When SiB6O11 in C2 is calculated with DFT-r2SCAN, the density ρ is 1.10 g/cc, the E_compound − E_competing phases is 34 meV per atom and the cohesive energy per atom is 6.65 eV/atom.